DFT results

Ruddlesden-Popper Sr4Ti3O10, stress-free, space group Cmce, the ideal Ruddlesden-Popper cell's axes a ≤ b, single domain at 0 K and fixed strain by DFT (PBEsol) (remark: the same calculation in r2SCAN+rVV10 missed its lab check; a very soft mode makes the permittivity uncertain along one axis; functionals disagree over twofold along one direction; the soft mode is very sensitive to the pseudopotentials) -> static ε_r (E ∥ a) 720, b-axis static dielectric constant 720, static permittivity ε_c 39.9
perovskite-structured NdGaO3, stress-free, space group Pnma, pseudocubic axes a ≤ b ≤ c, single domain at 0 K and fixed strain by DFT-LDA -> static ε_r (E ∥ a) 18.9, b-axis static dielectric constant 20.0, static permittivity ε_c 20.0
perovskite BaCeO3, stress-free, space group Pnma, pseudocubic axes a ≤ b ≤ c, single domain at 0 K and fixed strain by r2SCAN+rVV10 with PBEsol's Born charges and ε∞ -> static ε_r (E ∥ a) 27.5, b-axis static dielectric constant 27.0, static permittivity ε_c 27.0
rutile phase of TiO2, (111) film clamped to the lattice of MoO2, space group C2/c, the ideal rutile cell's axes a ≤ b, single domain at 0 K and fixed strain by r2SCAN+rVV10 with its own Born charges and ε∞ (remark: this method missed its lab check; undoped rutile TiO2 comes out much too soft) -> static ε_r (E ∥ a) 68.3, b-axis static dielectric constant 68.3, static permittivity ε_c 142